Simulation summary

* SrZnSi in P63/mmc, Ga substituting for Si, 1 in 8: AM05 (remark: doubtful: it includes the strain energy of another functional's geometry) substitution energy 0.43 eV
* Al3Pd2PtZr3 in P31m, gold replacing palladium, sublattice concentration 1/6: r2SCAN+rVV10 substitution energy 0.06 eV
* As2Ba3Ca3P4 in P-62m, gallium replacing arsenic, sublattice concentration 1/6: r2SCAN substitution energy 1.83 eV
* MoNb3TaW3 in R3m, hafnium replacing tantalum, sublattice concentration 1/4: MACE-MPA-0 (machine-learned potential) substitution energy 0.46 eV
* Cu2MgSe4Sn in I-4, gallium replacing tin, sublattice concentration 1/4: PBEsol substitution energy -0.41 eV
* SrHfP2 in R3m, Ge substituting for P (6-fold site), 1 in 14: PBEsol substitution energy 1.90 eV
* B6BrK3O10 in R3m, strontium replacing potassium, sublattice concentration 1/6: HSE06 substitution energy 0.86 eV
* delta-Sb2Te, indium replacing antimony (site 2 of 3), sublattice concentration 1/24: r2SCAN+rVV10 substitution energy -0.68 eV